Calculated properties

When the (010) face of monoclinic BiMnSe3 in No. 11 (3.6 Å film) is calculated with DFT-r2SCAN, the conduction band minimum below the vacuum level is 5.04 eV.
We ran DFT-PBEsol on the (010) face of orthorhombic MgZn6Ga2 in No. 71 (14.9 Å film) and found that its workfunction is 4.33 eV.
We ran DFT-PBEsol on Ti substituting for Cr (next to 2 Br and 4 Te) in a sheet of Cr2Te2BrI (1 in 12) and found that its density of states within about 0.4 eV of the Fermi energy is 0.307 states/eV per atom, its spin polarisation near the Fermi level is 72.62 %, its total spin moment per cell is 34.23 μB and its maximum spin magnetic moment on a single atom is 3.084 μB.
We ran HISS on the (100) surface of CdHg2S3 in Imm2 (12.4 Å film) and found that its conduction band minimum below the vacuum level is 4.64 eV.
We ran HISS on a (110) film of MgIr8 (about 12 Å thick ({100} on the underlying cubic axes), with Co for the outermost Ir) and found that its calculated E_g is 0.00 eV.
We ran DFT-PBEsol on the point defect v_Ti⁰ (12-fold site) in orthorhombic Ti3AlB4 in No. 47 (32-atom cell) and found that its density of states within about 0.4 eV of the Fermi energy is 0.388 states/eV per atom.
We ran optB88-vdW on Co substituting for Ir in fcc Ir in Fm-3m (3.7% Co) (remark: doubtful) and found that its total spin moment per cell is 0.513 μB and its maximum spin magnetic moment on a single atom is 0.326 μB.
When the point defect v_Sn⁰ in monoclinic MnSnSe4 in No. 12 (36-atom cell, from the pure elements) is calculated with DFT (LDA) (remark: doubtful: it includes the strain energy of another functional's geometry), the ΔE_f is 3.39 eV.